Calculations on a Si atom (in CH3ClSi; bonded to C and Cl, and to O and Ru of the surface) of reacted SiMeCl3 (split into CH3ClSi (on O and Ru) and 2 × Cl (on Ru)) on (0001) face of ruthenium with 25% of its hcp hollows filled by oxygen in a 2×2 superstructure (coverage 0.99 per nm²) with r2SCAN ΔSCF on r2SCAN+rVV10 geometries (remark: not checked against measurements; other products may be lower) yield a core-level Si 2p3/2 binding-energy shift (relative to Si bonded to C and 3 Cl in gaseous SiMeCl3, after adding the adsorbate-free surface's work function) of -3.66 eV, an initial-state part of the Si 2p3/2 shift (relative to Si bonded to C and 3 Cl in gaseous SiMeCl3, after adding the adsorbate-free surface's work function) of -0.97 eV and a final-state (screening) part of the Si 2p3/2 shift (relative to Si bonded to C and 3 Cl in gaseous SiMeCl3, after adding the adsorbate-free surface's work function) of -2.69 eV.
With HSE06 on r2SCAN geometries, we obtain for a Ga atom (bonded to 5 O at 1.82 to 2.18 Å) in amorphous multicomponent oxide with In, Ga and Zn cations in a mole ratio of 3:2:1 (defect-free, quenched sample 7) (remark: such values missed their lab check; a learned potential made the glass) a nuclear quadrupole coupling constant C_Q of ⁷¹Ga of -24.0 MHz.
Calculations on the ligand transfer F* + AlCl(CH3)2 → CH3* + AlFCl(CH3), which hands CH3 to a top Zr atom (originally bonded to 6 F; already with 1 CH3 in place of as many F) on beta-ZrF₄ (100) (1.54 nm² cell) with rev-vdW-DF2//r2SCAN+rVV10 (remark: not checked against measurements; the product has a lower form) yield a reaction energy from the separated reactants to the separated products of 0.94 eV and a product desorption energy of 1.38 eV.
Calculations on an V atom inserted into amorphous Ni₆₀Nb₄₀ (relaxed from the largest voids, mean over sites) with r²SCAN (remark: a learned potential made the glass) yield a Bader partial charge of vanadium at rest, not at the saddle point of 0.68 e, a Bader atomic volume of V in the relaxed resting position of 10.8 Å3, a μ(V) at the equilibrium site of 0.6 Bohr magnetons and a shortest V–X distance (X = any atom), relaxed geometry of 2.31 Å.
Calculations on aqueous [TeO3]²⁻ (trigonal pyramidal, singlet) with ωB97M-V/SMD//B3LYP-D4 with no outer waters yield a Wiberg bond index for Te–O(oxido) of 0.91.
Calculations on an Ir atom inserted into amorphous Sc₂O₃ (Fermi level at mid-gap) with r2SCAN+rVV10 on r2SCAN geometries (remark: not checked against measurements; a learned potential made the glass) yield an energetically favoured charge state of 1 e.
Calculations on β-Ga₂O₃ (C2/m) with 8.33% P occupancy of the Ga sublattice (N_P = 3.2×10²¹ cm⁻³) (periodic array of neutral dopants, site beside 4 O, at the undoped r2SCAN lattice, site symmetry m, no spin-orbit coupling) with HSE06 on r2SCAN geometries (remark: not checked against measurements; another form is close in energy, and other methods may prefer it; the conduction band edge is ill-defined) yield a ΔEC on doping, lowest sublevel of the split edge of -2.424 eV, a fraction of conduction-band-edge spectral weight in the lowest of the split levels of 18 %, a doping-induced shift of the second-lowest level of the split conduction band edge of 0.463 eV and an unfolding weight of the second CBM sublevel in order of increasing energy of 76 %.
Calculations on cadmium in an interstitial position (Cdᵢ) in niobium disilicide in P6₂22 with r²SCAN (remark: not checked against measurements; it pushes an atom of Si off its site) yield a Cd defect formation energy (reference: elemental bulk Cd) of 5.30 eV.
Calculations on Ir on Cd's site in zinc-blende CdS in F-43m with r2SCAN with HSE06 band edges (remark: a charge may not be stable) yield a most positive stable charge of 3 e.
With HISS, we obtain for an As dangling bond (back-bonded to two Ga) near the Al₂O₃/As-terminated GaAs(001) interface (0.7 Å into the GaAs from interface 1, the upper As-terminated (001) face of GaAs against Al2O3, total charge 0, reaction: among the atoms of As-H + HF, a step that breaks As-H and F-H and forms As-As and H-H) (remark: one path at one site in one model; a more direct path may be much lower; a doubtful saddle; no saddle lies above both ends; not checked against measurements) a transition state (TS) energy with the non-interacting neutral passivated defect and HF gas molecule as the reference of -0.12 eV.
Calculations on a scandium–vacancy defect pair (Sc_Si–Vac_Si) in 4H-silicon carbide (on the quasi-cubic site of Si and the quasi-cubic site of Si, net spin 1 μB at charge 0 and 2 μB at charge -1) with r²SCAN (remark: the same atoms are lower as another defect; the spin is unsure; may be a broken-symmetry spin state; from an extrapolated curve; such barriers missed their lab check, and real ones can be far lower) yield a classical h⁺ capture barrier (CCD curve crossing, q_initial = -1) of 0.10 eV.
Calculations on an indium–sulfur defect pair (In_Ge–S_Ge) in germanium (at the measured lattice, charge 0, spin 1/2, about C3v symmetry, nucleus: Ge with 4 Ge at 2.45 Å, 7.93 Å from the atom with the most spin, mean of 6 alike) with DD-PBE0 on HSE06 geometries (remark: the cell is far too small for this state; sensitive to the k-mesh) yield a spin density integrated over the atom's Voronoi cell of 0.009 electrons.
With GGA-PBEsol, we obtain for a foreign Mo atom on the (111) crystal face of iridium in Fm3̄m (unreconstructed, with the B step (close-packed, with a triangular microfacet), on the vicinal (332) surface with terraces 12.5 Å wide, one Mo per 8.1 Å of step, with Mo attached to the step as an adatom) (remark: converged only to about 0.04 eV) a WF shift vs. the pristine surface of -0.35 eV.
Calculations on gaseous PdOBr (name: bromooxopalladium) with G0W0@ωB97X-D3(BJ)//ωB97X-D3(BJ) (remark: not checked against measurements) yield an ionisation energy of occupied level 1, counted from the highest, degenerate levels grouped of 10.2 eV, an ionisation energy of occupied level 2, counted from the highest, degenerate levels grouped of 10.3 eV, an ionisation energy of occupied level 3, counted from the highest, degenerate levels grouped of 10.9 eV, an ionisation energy of occupied level 4, counted from the highest, degenerate levels grouped of 11.3 eV, an ionisation energy of occupied level 5, counted from the highest, degenerate levels grouped of 12.1 eV and an ionisation energy of occupied level 6, counted from the highest, degenerate levels grouped of 12.1 eV.
Calculations on an O atom (bonded to 3 Ga; 3.67 Å from the defect) at interstitial H (charge -1; as H on metal; nearest metals Ga at 1.6 Å, Zn at 1.8 Å, Ga at 3.0 Å, Ga at 3.1 Å and Ga at 3.2 Å) in amorphous GaZnO_x (Ga/Zn = 2/1) with HSE06 on r2SCAN geometries (remark: such values missed their lab check; a learned potential made the glass; usually not the lowest form at this charge; includes a lasting rearrangement of the glass) yield a ¹⁷O NMR quadrupolar coupling parameter C_Q of 6.40 MHz.
With r²SCAN, we obtain for cadmium telluride in F4̄3m (in shear on (001) along [100], other stresses relaxed) a shear-induced dilatation at 21% shear strain of -1.4 %, a shear-induced dilatation at 24.5% shear strain of -2.0 %, a shear-induced dilatation at 25.8% shear strain of -2.4 %, a shear-induced dilatation at 26.5% shear strain of -3.1 %, a shear-induced dilatation at 26.9% shear strain of -3.4 % and a shear-induced dilatation at 27.4% shear strain of -4.7 %.
With DD-PBE0 on HSE06 geometries, we obtain for an iron–indium defect pair (Fe_Ga–In_Ga) in gallium nitride (charge 0, spin 5/2, about Cs symmetry, nucleus: In with 4 N at 2.10 to 2.11 Å, part of the defect, 3.21 Å from the atom with the most spin) (remark: the isotropic part lacks core polarization) a Fermi contact hyperfine parameter a of ¹¹⁵In of 7.81 MHz and an anisotropic ¹¹⁵In hyperfine interaction constant b (A∥ = a + 2b) of 1.66 MHz.
With r²SCAN, we obtain for chlorine in an interstitial position (Clᵢ) in AlN₂Ti in I4₁/amd (another low site, Cl takes a site of N and pushes that atom out, Cl next to 3 Al and 3 Ti and 5 N, host N displaced off the lattice sites, 0.10 Å from the nearest ideal N site) a nearest Cl–Al separation of 2.28 Å, a nearest Cl–Ti separation of 2.29 Å and a nearest Cl–N separation of 2.74 Å.
With r2SCAN molecular dynamics, we obtain for the recoil ejection of Cl from the surface of Cl-substituted a-HfO₂ that started with 6.7 OH per nm², with 1.7 Cl per nm² replacing OH (kick along the outward normal to the Cl atom, which has 2 Cl-Hf bonds to the surface and lies 2.32 Å below the highest atom, 1.19 nm² cell at 0 K) (remark: not checked against measurements; it probably comes clear as an ion, and the cost of making it neutral is counted; a learned potential made the glass) a recoil energy threshold of 6.75 eV and a recoil threshold in units of the frozen-atom removal energy of 1.17.
With DD-r2SCAN, we obtain for a nitrogen–nitrogen defect pair (N_O–N_O) in α-quartz germanium dioxide (in its lowest form at each charge) (remark: the supercell may bias an open shell's anisotropy; not checked against measurements) a lowest principal value of the force dipole tensor at defect charge q = +1, Fermi level at the top of the valence band (positive when it dilates the crystal) of -13.8 eV, a middle of the three eigenvalues of the elastic dipole P, charge state q = +1, Fermi level pinned at the VBM, P > 0 for expansion of -4.4 eV and a P1 in the +1 charge state for EF = Ev (elastic dipole principal values ordered P1 ≥ P2 ≥ P3, positive for dilatation of the crystal) of 3.0 eV.
Calculations on an O atom (bonded to 1 Ga and 3 Zn; 3.26 Å from the defect) at interstitial H (charge -1; as H on metal; nearest metals In at 1.8 Å, Zn at 1.9 Å, Zn at 2.5 Å, Zn at 3.0 Å and Zn at 3.0 Å) in amorphous multicomponent oxide with In, Ga and Zn cations in a mole ratio of 1:3:6 with r²SCAN (remark: not checked against measurements; a learned potential made the glass; usually not the lowest form at this charge; without the cell's charged background, about 0.2 eV higher per unit of positive charge; with the core hole its sign may differ) yield an initial-state ΔBE(O 1s) vs. the O mean in the defect-free film of 0.38 eV and a defect-induced initial-state shift in the O 1s binding energy of the same atom of 0.07 eV.
With r2SCAN+rVV10, we obtain for the band of the bend of OH bonded to Si (mixed with the Si-O stretch of OH bonded to Si; motion of the slab's own bonds; one mode per cell) at the reacting site before the step O-H* + Hf(MeCp)2Me(OMe) → O-Hf(MeCp)Me(OMe)* + MeCpH on (101) surface of α-cristobalite SiO₂ with 4.9 Q³ silanols/nm² (1.6 nm² cell) (remark: such values missed their lab check in r2SCAN+rVV10) a band position (harmonic approximation) of 983 cm-1.
With PW6B95-D3(BJ)//ωB97X-D3(BJ), we obtain for the gas-phase ligand exchange NbF5 + SiCl(CH3)3 → NbClF4 + SiF(CH3)3 (remark: not checked against measurements) a ΔH_rxn at 298 K of -14.4 kJ mol⁻¹.
Calculations on an O atom (bonded to 3 In and 1 Zn at 2.01 to 2.22 Å) in amorphous InZnO_x (In/Zn = 2/1) (defect-free, quenched sample 5) with HSE06 on r2SCAN geometries (remark: such values missed their lab check; a learned potential made the glass; the sign means little, as η is near 1) yield a ¹⁷O NMR quadrupolar coupling parameter C_Q of -1.93 MHz.
Calculations on interstitial Mg in Ge4Se3S in P-1 (an ordered alloy) with HSE yield a minimum Mg–S interatomic distance in charge state +2 of 2.39 Å.
With r²SCAN, we obtain for the V_P–F complex in molybdenum phosphide in P6̄m2 (F next to 6 Mo and 1 P) a partial charge on fluorine from Bader analysis of -0.78 e and a Bader atomic volume of fluorine of 9.7 Å3.
Calculations on one impact of a neutral 50 eV Ar atom on (2×1)-reconstructed silicon (100) surface with one fluorine atom bonded to each dimer atom (incident at 75° from the normal, on a line that passes 1.24 Å from F 1.5 Å above the top and 0.74 Å from F 1.5 Å above the top, slab at 0 K, depths below the host's highest atom, negative above it) with r2SCAN molecular dynamics (remark: one trajectory, not a mean) yield a kinetic energy of the impinging particle at a simulation time of 26 fs of 49.64 eV, a kinetic energy of the impinging particle at a simulation time of 30.2 fs of 47.90 eV, a kinetic energy of the impinging particle at a simulation time of 35.5 fs of 42.40 eV, a kinetic energy of the impinging particle at a simulation time of 43.7 fs of 42.44 eV, a kinetic energy of the impinging particle at a simulation time of 61.8 fs of 41.48 eV and a kinetic energy of the impinging particle at a simulation time of 80.1 fs of 42.52 eV.
With r²SCAN, we obtain for diffusion of the pair of substitutional Sb and a vacancy on Si sites along the coherent interface of C54 TiSi2(001) with O-terminated α-quartz SiO2(0001) (matched at 1:1 surface cells, rotated by 0.1°, SiO2 strained by -2.9% and -3.4%, with a the shortest axis and c the longest) (remark: this method missed its lab check; an idealized interface) an activation energy for migration along [110] of 2.11 eV, a migration barrier in the plane, perpendicular to [110] of 2.11 eV, a lowest activation energy for migration along the boundary minus that in the bulk of 1.22 eV and a migration barrier in the easiest direction minus the bulk's, plus the segregation energy of -1.49 eV.
With r2SCAN-D4//ωB97X-D3(BJ), we obtain for gaseous TeMe(NHtBu) (name: (tert-butylamido)(methyl)tellurium) (remark: not checked against measurements; the ion is at best metastable) an adiabatic ionization energy of 6.94 eV.
With r2SCAN+rVV10, we obtain for one Cl2 molecule in vitreous TiSi₂O₆ (at one cell's lowest site, centred 2.7 Å from the nearest atom of the undisturbed glass, closest contact Cl to Ti 2.76 Å) (remark: not checked against measurements; a learned potential made the glass; bonds of the glass change; for the intact gas, which may also react with the glass; counted from a lower form of the glass) an E(host + dissolved gas) − E(host) − E(free gas) of -0.03 eV and a ZPE correction to E_sol of 0.04 eV.
With DD-PBE0 on HSE06 geometries, we obtain for a scandium–vacancy defect pair (Sc_Al–Vac_N) in aluminum nitride (charge -1, spin 1, about Cs symmetry, nucleus: Al with 4 N at 1.86 to 1.90 Å, 5.3 Å from the atom with the most spin, mean of 2 alike) a ²⁷Al quadrupolar coupling constant of 2.25 MHz and a spin density integrated over the atom's Voronoi cell of 0.010 electrons.
Calculations on a Ga vacancy with added 2 H near the interface of Si3N4 on the polar faces of Al0.25Ga0.75N (3.2 Å into the Al0.25Ga0.75N from interface 1, the metal face, (0001), of Al0.25Ga0.75N against Si3N4) with HISS (remark: one site in one model; shallow levels aren't counted) yield a q(EF = E_VBM), Al₀.₂₅Ga₀.₇₅N of 2 e and a stable charge state at the CBM of Al₀.₂₅Ga₀.₇₅N of -1 e.